First-principles data

Crystal; Symmetry; Case; Method; Remark; Mean distance from H to 3 Zn neighbours (for the defect's H, 72-site cell, one k-point) [Å]
wurtzite ZnO; P6_3mc; pair made of a H interstitial and a vacant O site, charge +1, C3v symmetry; HSE06 at r2SCAN's lattice; the H fills the vacancy; 1.943